Calculated properties

ScSe₅ (Cmcm) was studied in r2SCAN+rVV10, where its electrons per atom (filled shells, Sc 3d) equals 1.8, its electrons per atom (filled shells, Se 4p) equals 4.2 and its band centre from the Fermi level (filled shells, Se 4p) equals -2.83 eV.
RbAgAu2S2 (C2/m) was studied in r2SCAN+rVV10, where its electrons per atom (filled shells, Rb 4p) equals 6.0, its band centre from the valence band top (filled shells, Rb 4p) equals -11.38 eV, its electrons per atom (filled shells, Ag 4d) equals 9.8, its band centre from the valence band top (filled shells, Ag 4d) equals -4.13 eV, its electrons per atom (filled shells, Au 5d) equals 9.6 and its band centre from the valence band top (filled shells, Au 5d) equals -3.90 eV.
ScTaPd₁₄ (P4/mmm) was studied in DFT (r2SCAN), where its mean Bader charge (Sc) equals 1.66 e, its mean Bader charge (Ta) equals 1.67 e and its mean Bader charge (Pd) equals -0.24 e.
Within DFT (r2SCAN), Y2HfPt4Ga3 (P-4m2) is found to have an electrons per atom (filled shells, Ga 4s) of 1.2, a band centre from the Fermi level (filled shells, Ga 4s) of -7.29 eV, an electrons per atom (filled shells, Ga 4p) of 2.4 and a band centre from the Fermi level (filled shells, Ga 4p) of -3.47 eV.
Sr₂Ag₃ZnGa₄ (P4̄m2) was studied in DFT (r2SCAN), where its bulk modulus equals 62 GPa.
Within DFT (r2SCAN), SrCaCu₂ (Amm2) is found to have a shear modulus of 17.1 GPa, a Young's modulus of 43.6 GPa, a Poisson ratio of 0.28, a density of 4.07 g/cm³, a hydrostatic bulk modulus of 31.6 GPa and a universal anisotropy index of 0.68.
Within r2SCAN+U, Ba₂NiIrO₆ (Fm3̄m) is found to have a gap slope with pressure of -4.3 meV/GPa, a calculated gap slope with log volume of 0.62 eV, a calculated least direct gap slope with log volume of 0.62 eV, a log moment slope with log volume of 0.13 and a hydrostatic bulk modulus of 143 GPa.
Recoil-free γ-ray resonance absorption by tin-119 in SrAu₃Sn₃ (Pmmn) was studied in DFT (r2SCAN), where its mean isomer shift against CaSnO3 or SnO2 equals 2.26 mm/s.